Q: What does rev-vdW-DF2//r²SCAN+rVV10 give for the reaction Sc* + F* + Htfac(g) → Sc(tfac)* + HF(g) (tfac = trifluoroacetylacetonate) at a top Sc atom (originally bonded to 5 F) on ScF3(100) at its fivefold site (1.62 nm² cell) (remark: not checked against measurements; includes a rearrangement of the surface)?
A: The reaction energy of ligand uptake is -0.81 eV.

Task: estimate the RPBE on rescaled rev-vdW-DF2 geometries result for B-substituted NiAl(100) (Al-terminated, one Al → B, site depth 2.9 Å) (remark: the same calculation in rev-vdW-DF2 missed its lab check on pure metals; the clean slab may be magnetic).
Answer: reaction energy of B-for-Al substitution by BH3 gas, with 3/2 H2(g) and solid Al as by-products 1.16 eV

Task: estimate the HSE06-D3(BJ)//r²SCAN+rVV10 result for the reaction SiH3(NiPr2) → SiH3* + NiPr2* (dissociative adsorption) on bare GaN(10-10) (0.99 nm² cell) (remark: not checked against measurements).
Answer: E_ads before reaction (negative = bound) -1.54 eV

Q: What does DFT-HSE06 give for P in an interstitial position (P_i) in α-Al2O3 (remark: a lower state may be missing; this method missed its lab check on levels)?
A: The lattice relaxation energy for electron capture by the +4 charge state is 1.91 eV, the mean phonon energy Eph for capture of an electron by the +4 charge state is 95 meV, the Huang–Rhys factor (lower bound) for electron capture in the +4 charge state is 20.1, the classical activation energy for non-radiative electron capture by a centre of charge +4 is 2.21 eV and the peak photon energy emitted if electron capture by the +4 charge state is radiative is 4.10 eV.

Task: estimate the RPBE on rescaled r²SCAN geometries result for a freestanding NW (wire axis ∥ [111], D = 0.96 nm) of AlIr (space group Pm-3m) (28 atoms per repeat, as Al14Ir14, 300 K, current along the wire) (remark: not checked against measurements; functionals differ widely on its moments; very sensitive to the Fermi level).
Answer: σ/σ_bulk in the constant relaxation time approximation with τ = τ_bulk 0.460

Task: estimate the DD-r²SCAN result for substitutional Pd on the Zn site (PdZn) in zincite (ZnO) (in its lowest form at each charge) (remark: not checked against measurements).
Answer: E(-/0) - E_VBM 2.97 eV, pressure coefficient of ε(0/-1) − EV 4 meV/GPa and pressure derivative of the (0/-1) level depth below the conduction-band minimum 12 meV/GPa

Q: What does harmonic transition-state theory on rev-vdW-DF2 give for the reaction HCOOH* → HCO* + OH* on Ru(0001) precovered with 1.3 chd per nm² (1.59 nm² cell, chd: 1,3-cyclohexadiene) (remark: this method missed its lab check on clean surfaces' barriers; an adsorbed state may be short-lived; the search may have missed a lower arrangement of the layer)?
A: The log10 of the backward rate constant in site⁻¹ s⁻¹ at 300 °C and unit coverages is 5.5.

Task: estimate the r²SCAN+rVV10 result for the reaction OH* + H2S → SH* + H2O (surface group's replacement) on hydroxylated anatase TiO2(001) with 4.7 terminal OH/nm² (1.28 nm² cell).
Answer: net charge of the reacting Ti atom from Bader analysis of the transition state 2.28 e, net charge of the reacting O atom from Bader analysis of the transition state -1.22 e, net charge of the reacting S atom from Bader analysis of the transition state -0.35 e and net charge of the reacting H atom from Bader analysis of the transition state 0.39 e